First-principles data

compound & space group & method & phonon-limited resistivity at 300 K [μΩ cm] \\
\hline
Li2IrPd & R-3m & r²SCAN & 8.4 \\
LiRhIn2 & Fm-3m & GGA-PBEsol & 8.5 \\
ThCu2Si2 & I4/mmm & r²SCAN & 24.8 \\
Mg3In2N & P-3m1 & r²SCAN & 19.8 \\
IrCuBe2 & Fm-3m & GGA-PBEsol & 5.9 \\
HoNiB4 & I4/mmm & r²SCAN & 32.1 \\
Li4RhGe & Immm & r²SCAN & 16.2 \\
TcOsAl2 & P4/nmm & r²SCAN & 28.8 \\